Computed values

Q: What does PBEsol give for YLaNi4Ga2 in P-6m2, #187?
A: The intrinsic resistivity at 300 K is 21 μΩ-cm.

Task: estimate the PBEsol result for Ca2Zn2SiGe in P-6m2, #187 (remark: doubtful).
Answer: intrinsic resistivity at 300 K 76 μΩ-cm

Task: estimate the PBEsol result for Y2Ru3Ni in R-3m (on the lattice of Sc2Ru3Ni).
Answer: intrinsic resistivity at 300 K 26 μΩ-cm

Q: What does r²SCAN give for PdTeSe in P2_1/m, #11?
A: The intrinsic resistivity at 300 K is 29 μΩ-cm.

Task: estimate the r²SCAN result for YRh4P3 in P4/mmm, #123.
Answer: intrinsic resistivity at 300 K 29 μΩ-cm

Task: estimate the PBEsol result for HfCuZn in P-6m2.
Answer: intrinsic resistivity at 300 K 33 μΩ-cm

Q: What does r²SCAN give for LuY3Ag2 in P4/mmm, #123?
A: The intrinsic resistivity at 300 K is 44 μΩ-cm.

In the lab, unstrained HfN (fcc, Fm-3m) shows a resistivity of 33 μΩ cm.
Q: What does PBEsol give for rock-salt HfN in Fm-3m (+2% biaxial strain in the (111) plane)?
A: The intrinsic resistivity at 300 K is 12 μΩ-cm.